[HLE16] ordered GaTe0.5Se0.5 [#186], 2D sheet, 1-layer slab (remark: doubtful): ionization potential = 7.15 eV